DFT results

B2GP-PLYP-D3(BJ)//ωB97X-D3(BJ) predicts that the gas-phase ion-pair formation e⁻ + TaF5(NHMe2) → TaF5⁻ + HNMe2⁺ + e⁻ (remark: not checked against measurements) has a thermochemical threshold energy at 0 K of 8.67 eV.
DFT (PBEsol) gives polar o-phase HfO2 (Pca2_1) doped with Y on 6.25% of cation sites, with 1.56% of the O sites vacant for charge compensation and a further 1.56% vacant uncompensated (stress-free, one quasi-random Hf30Y2O62 cell, uniform polarization reversal with oxygen crossing the cation planes, through Pbcm) (remark: not checked against measurements) a switching barrier of 162.7 meV per formula unit, an energy of the reversed state relative to the start, with the dopants left in place of 11.4 meV per formula unit and a spontaneous polarization (half the charge switched along c) of 67.1 μC/cm².
ωB97X-D3(BJ) gives the gas-phase ligand exchange Mo(N(CH3)2)4 + BH3 → MoH(N(CH3)2)3 + BH2N(CH3)2 a transition-state entropy at 298 K and 1 bar (relative to the separated reactants, triplet path, step 2 of 2) of -139.2 J/(mol K) and a zero-point contribution to the transition-state enthalpy (relative to the separated reactants, triplet path, step 2 of 2) of 16.4 kJ/mol.
r²SCAN+rVV10 predicts that an isolated GaN(11-20) slab of 10 cation planes built from the P6_3mc wurtzite phase (with 3 HF taken up on each face per 29 Å² cell) (remark: not checked against measurements; some molecules are loosely bound and turn easily; sensitive to the arrangement of H) has an effective coordination number in cation layer 1 (counted from the face with the higher vacuum level) of 4.0, an effective coordination number in cation layer 2 (counted from the face with the higher vacuum level) of 4.0, an effective coordination number in cation layer 3 (counted from the face with the higher vacuum level) of 4.0, an effective coordination number in cation layer 4 (counted from the face with the higher vacuum level) of 4.0, an effective coordination number in cation layer 5 (counted from the face with the higher vacuum level) of 4.0 and an effective coordination number in cation layer 6 (counted from the face with the higher vacuum level) of 4.0.
rev-vdW-DF2 predicts that the reaction Ru(EtCp)2* + H* → Ru(EtCp)* + EtCpH* on Ru(10-15) (EtCpH: 1-ethylcyclopentadiene) (remark: the saddle is only one stage's, and another may be higher; DFT didn't follow the whole path) has a Ru-C distance in the transition state (breaking bond) of 2.19 Å, a C-H distance in the transition state (forming bond) of 1.40 Å, a magnitude of the transition state's imaginary frequency (rigid slab) of 639 cm-1, a net Bader charge on the adsorbate in the transition state of -0.56 e and a zero-point correction to the forward barrier of 0.07 eV.
r²SCAN ΔSCF on r²SCAN+rVV10 geometries predicts that an N atom (bonded to 2 H, and to Ti of the surface) of intact adsorbed NH2 on clean (100)-oriented TiN surface (coverage 0.86 per nm²) (remark: its lab check passed, but had no case like this) has an initial-state part of the N 1s shift (relative to the substrate's own line) of -0.87 eV.
DFT (r2SCAN) gives an O atom (bonded to 2 In and 2 Zn at 1.94 to 2.21 Å) in a-InGaZnO (In:Ga:Zn = 4:2:3) (defect-free, quenched sample 5) (remark: such values missed their lab check; a learned potential made the glass) a quadrupole coupling C_Q of ¹⁷O of -2.59 MHz and a field-gradient asymmetry η of 0.59.
DFT (PBEsol) gives Sn on In's site next to a vacancy of In in zinc-blende InP (space group F-43m) (in the lowest form on its migration path) (remark: the same calculation in r2SCAN missed its lab check) a relaxation volume (charge -2, Fermi level at the valence band top) of -28.1 Å³ and a relaxation volume (charge -2, Fermi level at the conduction band bottom) of -53.8 Å³.
LAK on r²SCAN geometries predicts that a Zn atom (bonded to 5 O at 2.00 to 2.19 Å) in a-InGaZnO (In:Ga:Zn = 3:1:2) (defect-free, quenched sample 4) (remark: such values missed their lab check; a learned potential made the glass) has a quadrupole coupling C_Q of ⁶⁷Zn of 13.9 MHz.
HSE06 ΔSCF on r²SCAN+rVV10 geometries gives a Br atom (bonded to Al of the surface) of reacted HBr (split into Br (on Al) and H (on N)) on clean (10-10)-oriented AlN surface (coverage 1.08 per nm²) (remark: not checked against measurements; other products may be lower) a core-level Br 3d5/2 binding-energy shift (relative to Br bonded to H in gaseous HBr) of -3.76 eV.
ωB97M-V/C-PCM//B3LYP-D4 predicts that the breaking of the silicon-silicon bond in SiH2(SiH3)-SiH3 (a molecular model of silicon) by the F⁻ ion in water (no further explicit waters, etchant at 1 mol/L) (remark: this method missed its lab check; with so few waters the separated reactants lie too high, so the etchant seems too reactive) has a Gibbs energy of the reactant complex relative to the separated reactants (25 °C) of 15.5 kJ/mol and a Gibbs energy of the product complex relative to the separated reactants (25 °C) of 14.7 kJ/mol.
DFT (r2SCAN) gives an O vacancy with added H near the interface of orthorhombic Hf0.5Zr0.5O2(100) on amorphous SiO2 (0.7 Å into the orthorhombic Hf0.5Zr0.5O2 from interface 1) (remark: one site in one model; not checked against measurements) a binding energy (positive if bound) relative to interstitial H 6.2 Å into the orthorhombic Hf0.5Zr0.5O2 (Fermi level at the CBM of orthorhombic Hf0.5Zr0.5O2) of 0.71 eV.